Computed values

Calculations on a surface Zr atom (bonded to 6 O, and to N of the adsorbate; 1.4 Å below the adsorbate-free surface's top heavy atom; one of 2 alike) beside intact adsorbed N2H4 on pristine monoclinic ZrO2(-111) (coverage 0.75 per nm²) with r2SCAN on r2SCAN+rVV10 geometries yield a Bader charge of Zr (ground state) of 2.62 e, a Bader charge of Zr (with the core hole, counting its charge) of 2.66 e and a range of the initial-state Zr 3d5/2 shifts over the like atoms (highest less lowest) of 0.10 eV.